Simulation summary

Compound  Symmetry  Method  Remark  Result
Ac5Pd2O12  C2/m  r²SCAN  -  energy of formation -2.59 eV/atom
Li2CuW2O8  P-1  r²SCAN  -  bulk over shear modulus 1.70; longitudinal sound speed 4.86 km/s; transverse sound speed 2.79 km/s; mean sound speed 3.10 km/s; Debye temperature 419 K; minimum lattice thermal conductivity 1.2 W/(m K)
KCa2Ta3O10  P4/mmm  r²SCAN  -  mean electron mass 0.44 m_e
GdOsB2  Pnma  r²SCAN  -  site moments (Gd) 6.97 μB; site moments (Os) -0.12 μB; site moments (B) -0.03 μB
C10H16BrCuN4Se2  C2/c  r²SCAN+rVV10  -  volume 10.8 Å³/atom
Y6Ag5Al  Cmmm  r²SCAN  -  elastic constant (C11) 115 GPa; elastic constant (C12) 42.2 GPa; elastic constant (C13) 56.3 GPa; elastic constant (C22) 115 GPa; elastic constant (C23) 54.2 GPa; elastic constant (C33) 102 GPa
SrAcAsSe  R3m  r²SCAN+rVV10 shifted to the HSE06 gap  -  theoretical onset above band gap 0.26 eV; onset of direct absorption at 10 per μm 2.09 eV; direct absorption at 589 nm 10 per μm; efficiency of an ideal solar cell 0.5 μm thick by direct absorption 22.5 %
RbNaTiBr6  P312  r²SCAN+rVV10  -  electron mass (in the ab plane) 8.5 m_e; electron mass (along c) 12 m_e
ordered SrTe0.5Se2.5  P21212  r²SCAN+rVV10  -  volume 27.1 Å³/atom
C16H14N2O2S  P-1  r²SCAN+rVV10 shifted to the HSE06 gap  -  refractive index at long wavelengths 1.83; electronic permittivity 3.35; refractive index at 589 nm 1.89; birefringence at long wavelengths 0.308; birefringence at 589 nm 0.357; Abbe number 17
KCuThSe3  Cmcm  r²SCAN+rVV10  -  field gradient Vzz (K) 0.40 ×10²¹ V/m²; field gradient's asymmetry (K) 0.00; quadrupole coupling size (K) 0.589 MHz; highest NQR line (K) 0.295 MHz; field gradient Vzz (Cu) -0.35 ×10²¹ V/m²; field gradient's asymmetry (Cu) 0.60
Mg3CoPd2Sn3  P-62m  r²SCAN  -  bulk modulus 92 GPa
CaZnGa  P63/mmc  r²SCAN  -  plasma frequency 4.60 eV; rms Fermi velocity 6.13 ×10⁵ m/s; resistivity times mean free path 16.2 ×10⁻¹⁶ Ω m²; lowest plasma frequency 3.73 eV; highest plasma frequency 5.98 eV; resistivity times mean free path along best axis 9.64 ×10⁻¹⁶ Ω m²
TlSmSiSe4  P21/m  r²SCAN+rVV10 shifted to the HSE06 gap  4f levels left out  theoretical onset above band gap 0.52 eV; onset of direct absorption at 10 per μm 3.59 eV; direct absorption at 589 nm 0.00 per μm; efficiency of an ideal solar cell 0.5 μm thick by direct absorption 4.7 %
LaTiIr2Zn  I-4m2  r²SCAN  -  interband ε2 (0.5 eV) 69; interband ε2 (0.75 eV) 51; interband ε2 (1 eV) 41; interband ε2 (1.25 eV) 28; interband ε2 (1.5 eV) 21; interband ε2 (2 eV) 28
HfNiPdIn  F-43m  r²SCAN  -  elastic constant (C11) 193 GPa; elastic constant (C12) 143 GPa; elastic constant (C44) 71.2 GPa